Task: estimate the PBE result for Ca3NbO4 (Pm-3m) (remark: doubtful: it includes the strain energy of another functional's geometry).
Answer: formation energy -2.37 eV per atom

Task: estimate the PET-MAD-S 1.6 (machine-learned potential) result for BrCl2K3 (P-6m2).
Answer: formation energy -2.17 eV per atom

Q: What does LDA give for AuCuPd4Sn2 (Amm2)?
A: The formation energy is -0.35 eV per atom.

Task: estimate the PBE result for Co15CrLa2Ti (R3m).
Answer: formation energy -0.06 eV per atom